{"compound": "(110) RhPtGe surface", "space_group": "F-43m, No. 216", "system": "film 4.1 angstroms in thickness", "method": "MS-PBEl", "remark": "doubtful: it includes the strain energy of another functional's geometry", "surface formation energy [J/m²]": 1.81}
{"compound": "TiMn2Ga5", "space_group": "I4/mmm, No. 139", "method": "MACE-MPA-0 (machine-learned potential)", "Voigt–Reuss–Hill shear modulus [GPa]": 57.35, "VRH-averaged elastic modulus E [GPa]": 146.0, "C11 [GPa]": 175.1, "C12 [GPa]": 80.92, "C13 [GPa]": 77.74, "C33 [GPa]": 145.6}
{"compound": "InAgCu6Ni4Sn4", "space_group": "C2/m, No. 12", "method": "DFT (r2SCAN)", "average distance d_avg from Ag to the 14 nearest atoms [angstrom]": 2.919, "average distance d_avg from In to the 14 nearest atoms [angstrom]": 2.937}
{"compound": "Mg6IrZn", "space_group": "I4/mmm", "method": "PET-OMat-S (machine-learned potential)", "formation energy per atom [eV per atom]": -0.14}
{"compound": "A15 Ti3Pt", "system": "Ta_{Ti} center, 1 out of 24", "method": "DFT (PBEsol)", "substitution energy [eV]": 0.18}
{"compound": "cubic calcium metasilicate perovskite", "space_group": "Pm-3m, No. 221", "system": "Mg_{Si} center, 1 out of 8", "method": "optB88-vdW", "remark": "doubtful: the cell's symmetry or starting geometry may have kept it from a lower structure", "theoretical HOMO-LUMO gap [eV]": 0.000}
{"compound": "ordered Hf0.2Ti0.8C", "space_group": "I4/m, No. 87", "system": "neutral V_{C} center (next to 1 Hf and 5 Ti), 40-atom host supercell", "method": "DFT (PBEsol)", "electronic DOS in a window of about ±0.4 eV centered on the Fermi energy [states/eV per atom]": 0.199}
{"compound": "C54 titanium disilicide", "space_group": "Fddd, No. 70", "method": "DFT (r2SCAN)", "electronic DOS in a window of about ±0.4 eV centered on the Fermi energy [states/eV per atom]": 0.347}
{"compound": "Rh6SnPb", "space_group": "Cmmm, No. 65", "method": "DFT (PBEsol)", "remark": "doubtful: it relaxed to a cell whose proportions differ from the given one's by over 8%", "formation energy per atom [eV per atom]": -0.09}
{"compound": "Mo2Si3C5", "space_group": "Cm, No. 8", "system": "neutral V_{Mo} center, 30-atom host supercell, chemical potentials taken from the elemental phases", "method": "DFT (PBEsol)", "defect formation enthalpy ΔHf [eV]": 2.47}
{"compound": "Sc5AuAl4", "space_group": "P4/mmm, No. 123", "method": "BEEF-vdW", "remark": "doubtful", "electronic DOS in a window of about ±0.2 eV centered on the Fermi energy [states/eV per atom]": 0.705}
{"compound": "Pt8AgAu", "space_group": "P2/m, No. 10", "method": "DFT (PBEsol)", "bulk modulus B [GPa]": 254}
{"compound": "(100) ordered In0.6Al0.4As0.8Sb0.2 surface", "space_group": "Imm2, No. 44", "system": "film 8.5 angstroms in thickness", "method": "DFT-LDA", "theoretical smallest direct gap [eV]": 0.911}
{"compound": "Al5GaNP3As2", "space_group": "Pm, No. 6", "method": "DFT (r2SCAN)", "crystallographic density Dx [g/cc]": 3.319, "⟨dNN⟩ [angstrom]": 2.232, "lattice constant a [angstrom]": 6.559, "b [angstrom]": 3.783, "c-axis length [angstrom]": 9.304, "interaxial angle β in the conventional cell [deg]": 90.27}
{"compound": "Cu2HgSiSe2Te2", "space_group": "C2, No. 5", "system": "As_{Se} center, 1 out of 8", "method": "DFT-LDA", "remark": "doubtful: it includes the strain energy of another functional's geometry", "substitution energy [eV]": 0.83}
{"compound": "SnS (tin monosulfide)", "space_group": "P21/m, No. 11", "method": "DFT (r2SCAN)", "theoretical max. energy gap near EF [eV]": 0.432, "theoretical HOMO-LUMO gap [eV]": 0.432, "lab value": "SnS (orthorhombic, Pnma): band gap = 1.08 eV"}